First-principles data

r2SCAN on r2SCAN+rVV10 geometries run on SiO2 in a low-density amorphous state, one Kr atom (remark: not checked against measurements; the glass is a bond-switching model) finished: energy barrier for permeation from the gas phase to the highest saddle point on the most favourable path through the glass, median across 5 simulation cells = 0.36 eV, median percolation barrier for diffusion through 5 glass cells, each measured from its deepest site = 0.48 eV